PBEsol ΔSCF on r2SCAN+rVV10 geometries predicts that a surface O atom (bonded to Si, and to C of the adsorbate; 2.3 Å below the adsorbate-free surface's top heavy atom) beside reacted C2H2 (inserted into a surface Si-O bond) on amorphous SiO2 bearing 4.1 OH groups per square nanometer (coverage = 0.69/nm2) (remark: its lab check passed, but had no case like this; one small patch, and a learned potential made the glass; the surface is metastable, as it has a lower form; other products may be lower) has an O 1s binding energy (referenced to the vacuum level of the adsorbate-free surface, calibrated to one measured line) of 538.70 eV and a XPS chemical shift of O 1s from the substrate component of 0.54 eV. r²SCAN gives the 9 O atoms (those within 4 Å of the defect) at interstitial H (charge -1; as H on metal; nearest metals Ga at 1.7 Å, Zn at 1.8 Å, Ga at 3.1 Å, In at 3.4 Å and In at 3.5 Å) in low-density amorphous structure of InGaZnO4 at 4.75 grams per cubic centimetre (remark: not checked against measurements; a learned potential made the glass; usually not the lowest form at this charge; without the cell's charged background, about 0.2 eV higher per unit of positive charge) a mean O 1s binding energy shift in the initial-state approximation, relative to the same atoms without the defect of -0.42 eV.